Simulation summary

According to PBEsol + transition-state theory with r²SCAN vibrations, TiSi2 in Cmcm (0.2 at.% excess Si) (remark: the same calculation in r2SCAN missed its lab check on diffusion in compounds; leaves out a mechanism that could be faster; a lower path may exist) has an activation energy for net-transport (not tracer) diffusion of Si along the b axis at 300 °C of 3.28 eV, a log10 of the mass-transport (non-tracer) diffusion coefficient of Si along the b axis in cm²/s at 100 °C of -43.5, a log10 of the mass-transport (non-tracer) diffusion coefficient of Si along the b axis in cm²/s at 300 °C of -28.1 and a log10 of the mass-transport (non-tracer) diffusion coefficient of Si along the b axis in cm²/s at 400 °C of -23.8.
According to PBEsol + transition-state theory with r²SCAN vibrations, calcium monosilicide in #63 (0.2 at.% excess Ca) (remark: the same calculation in r2SCAN missed its lab check on diffusion in compounds; a lower path may exist) has a local Arrhenius slope −kB ∂ln D/∂(1/T) at 300 °C for net-transport, non-tracer D of Si along c of 0.81 eV, a log10 of the mass-transport (non-tracer) diffusion coefficient of Si along the c axis in cm²/s at 100 °C of -14.3, a log10 of the mass-transport (non-tracer) diffusion coefficient of Si along the c axis in cm²/s at 300 °C of -10.4 and a log10 of the mass-transport (non-tracer) diffusion coefficient of Si along the c axis in cm²/s at 400 °C of -9.4.
According to RPBE + transition-state theory with r²SCAN vibrations, rhodium silicide in #62 (stoichiometric crystal) (remark: the same calculation in r2SCAN missed its lab check on diffusion in compounds; a lower path may exist) has an activation energy for net-transport (not tracer) diffusion of Si along the b axis at 300 °C of 2.79 eV, a log10 of the mass-transport (non-tracer) diffusion coefficient of Si along the b axis in cm²/s at 100 °C of -39.0, a log10 of the mass-transport (non-tracer) diffusion coefficient of Si along the b axis in cm²/s at 300 °C of -25.9 and a log10 of the mass-transport (non-tracer) diffusion coefficient of Si along the b axis in cm²/s at 400 °C of -22.2.
According to PBEsol + transition-state theory with r²SCAN vibrations, Ru2Si in Pnma (stoichiometric crystal) (remark: the same calculation in r2SCAN missed its lab check on diffusion in compounds; a lower path may exist) has a local Arrhenius slope at 300 °C, as an activation energy, of the net-transport (not tracer) diffusivity of Si in the a direction of 4.10 eV, a base-10 logarithm of the net-transport diffusion coefficient of silicon along [100], as distinct from its tracer value, in cm²/s at 100 °C of -54.8, a base-10 logarithm of the net-transport diffusion coefficient of silicon along [100], as distinct from its tracer value, in cm²/s at 300 °C of -35.5 and a base-10 logarithm of the net-transport diffusion coefficient of silicon along [100], as distinct from its tracer value, in cm²/s at 400 °C of -30.1.
According to PBEsol + transition-state theory with r²SCAN vibrations, Ni2Si in Pnma (0.2 at.% excess Si) (remark: the same calculation in r2SCAN missed its lab check on diffusion in compounds; a lower path may exist) has a local Arrhenius slope at 300 °C, as an activation energy, of the net-transport (not tracer) diffusivity of Si in the a direction of 1.32 eV, a base-10 logarithm of the net-transport diffusion coefficient of silicon along [100], as distinct from its tracer value, in cm²/s at 100 °C of -23.8, a base-10 logarithm of the net-transport diffusion coefficient of silicon along [100], as distinct from its tracer value, in cm²/s at 300 °C of -17.3 and a base-10 logarithm of the net-transport diffusion coefficient of silicon along [100], as distinct from its tracer value, in cm²/s at 400 °C of -15.6.
At the PBEsol + transition-state theory with r²SCAN vibrations level, lanthanum disilicide in #141 (stoichiometric crystal) (remark: the same calculation in r2SCAN missed its lab check on diffusion in compounds; leaves out a mechanism that could be faster; a lower path may exist) shows an activation energy for net-transport (non-tracer) diffusion of Si in the basal plane at 300 °C of 1.34 eV, a log10 of the mass-transport (not tracer) diffusion coefficient of Si in cm²/s at 100 °C in the basal plane of -19.6, a log10 of the mass-transport (not tracer) diffusion coefficient of Si in cm²/s at 300 °C in the basal plane of -13.4 and a log10 of the mass-transport (not tracer) diffusion coefficient of Si in cm²/s at 400 °C in the basal plane of -11.6.
At the PBEsol + transition-state theory with r²SCAN vibrations level, nickel monosilicide in #62 (0.2 at.% excess Si) (remark: the same calculation in r2SCAN missed its lab check on diffusion in compounds; a lower path may exist) shows a local Arrhenius slope −kB ∂ln D/∂(1/T) at 300 °C for net-transport, non-tracer D of Si along c of 2.15 eV, a log10 of the mass-transport (non-tracer) diffusion coefficient of Si along the c axis in cm²/s at 100 °C of -33.9, a log10 of the mass-transport (non-tracer) diffusion coefficient of Si along the c axis in cm²/s at 300 °C of -23.6 and a log10 of the mass-transport (non-tracer) diffusion coefficient of Si along the c axis in cm²/s at 400 °C of -20.8.
According to PBEsol + transition-state theory with r²SCAN vibrations, diplatinum silicide in #139 (0.2 at.% excess Pt) (remark: the same calculation in r2SCAN missed its lab check on diffusion in compounds; a lower path may exist) has a local Arrhenius slope −kB ∂ln D/∂(1/T) at 300 °C for net-transport, non-tracer D of Si along c of 3.19 eV, a log10 of the mass-transport (non-tracer) diffusion coefficient of Si along the c axis in cm²/s at 100 °C of -44.8, a log10 of the mass-transport (non-tracer) diffusion coefficient of Si along the c axis in cm²/s at 300 °C of -29.7 and a log10 of the mass-transport (non-tracer) diffusion coefficient of Si along the c axis in cm²/s at 400 °C of -25.6.
At the RPBE + transition-state theory with r²SCAN vibrations level, IrSi in Pnma (0.2 at.% excess Si) (remark: the same calculation in r2SCAN missed its lab check on diffusion in compounds; the perfect crystal would probably distort at 0 K; the crystal distorts easily, so it may depend on the cell; may not be converged with the cell's size; a lower path may exist) shows an activation energy for net-transport (not tracer) diffusion of Si along the b axis at 300 °C of 1.85 eV, a log10 of the mass-transport (non-tracer) diffusion coefficient of Si along the b axis in cm²/s at 100 °C of -29.8, a log10 of the mass-transport (non-tracer) diffusion coefficient of Si along the b axis in cm²/s at 300 °C of -21.0 and a log10 of the mass-transport (non-tracer) diffusion coefficient of Si along the b axis in cm²/s at 400 °C of -18.6.
At the r²SCAN + transition-state theory with r²SCAN vibrations level, HfSi2 in Cmcm (0.2 at.% excess Hf) (remark: this method missed its lab check on diffusion in compounds; a lower path may exist) shows a local Arrhenius slope −kB ∂ln D/∂(1/T) at 300 °C for net-transport, non-tracer D of Si along c of 0.36 eV, a log10 of the mass-transport (non-tracer) diffusion coefficient of Si along the c axis in cm²/s at 100 °C of -9.7, a log10 of the mass-transport (non-tracer) diffusion coefficient of Si along the c axis in cm²/s at 300 °C of -8.0, a log10 of the mass-transport (non-tracer) diffusion coefficient of Si along the c axis in cm²/s at 400 °C of -7.5, an Arrhenius pre-exponential term for net Si transport diffusivity along [001], not tracer diffusivity of 1e-05 cm²/s and a ΔV* for Si diffusion ∥ c (net transport, not tracer) of 0.06 atomic volumes.
At the r²SCAN + transition-state theory with r²SCAN vibrations level, zirconium monosilicide in #63 (0.2 at.% excess Zr) (remark: this method missed its lab check on diffusion in compounds; a lower path may exist) shows a local Arrhenius slope at 300 °C, as an activation energy, of the net-transport (not tracer) diffusivity of Si in the a direction of 4.05 eV, a base-10 logarithm of the net-transport diffusion coefficient of silicon along [100], as distinct from its tracer value, in cm²/s at 100 °C of -56.5, a base-10 logarithm of the net-transport diffusion coefficient of silicon along [100], as distinct from its tracer value, in cm²/s at 300 °C of -37.4, a base-10 logarithm of the net-transport diffusion coefficient of silicon along [100], as distinct from its tracer value, in cm²/s at 400 °C of -32.1, a pre-exponential factor of the net-transport (not tracer) diffusion coefficient of Si along a of 0.01 cm²/s and a Va of D_Si parallel to the a-axis (net-transport diffusivity, not tracer) of 0.80 atomic volumes.
At the PBEsol + transition-state theory with r²SCAN vibrations level, TaSi2 in P6222 (0.2 at.% excess Si) (remark: the same calculation in r2SCAN missed its lab check on diffusion in compounds; a lower path may exist) shows an activation energy for net-transport (non-tracer) diffusion of Si in the basal plane at 300 °C of 3.64 eV, a log10 of the mass-transport (not tracer) diffusion coefficient of Si in cm²/s at 100 °C in the basal plane of -49.7, a log10 of the mass-transport (not tracer) diffusion coefficient of Si in cm²/s at 300 °C in the basal plane of -32.5 and a log10 of the mass-transport (not tracer) diffusion coefficient of Si in cm²/s at 400 °C in the basal plane of -27.8.